Simulation summary

O vacancy near the GeO$_{2}$/Ge(001) interface (model 2), 1.5 Å into the Ge from interface 1, total charge +1, reaction: Ge-H-Ge → Ge-Ge + H on a nearby anion by r2SCAN + harmonic transition-state theory (remark: one path at one site in one model; the products have a lower arrangement; only H's modes are counted; no tunnelling; not checked against measurements) => reverse H/D kinetic isotope effect at 125 °C 5.0, reverse H/D kinetic isotope effect at 400 °C 2.7
three-coordinated Si bonded to one Ge, one O and one Si near the interface of HfO$_{2}$/SiO$_{2}$ on Si$_{0.5}$Ge$_{0.5}$(001) biaxially strained to Si, 0.4 Å into the Si0.5Ge0.5 from interface 4, the lower (001) face of Si0.5Ge0.5 against SiO2, total charge 0, reaction: Si-H + H2O → Si-OH + H2 by r2SCAN + harmonic transition-state theory (remark: one path at one site in one model; the products have a lower arrangement; only H's modes are counted; no tunnelling; not checked against measurements) => reverse H/D kinetic isotope effect at 125 °C 2.2, reverse H/D kinetic isotope effect at 400 °C 2.0